IrRhPt2O8 (Pmmm) / r²SCAN (remark: doubtful: it includes the strain energy of another functional's geometry) / enthalpy of mixing ΔH_mix from the Pmmm end members RhPtO4 and IrPtO4 -9.402 meV/atom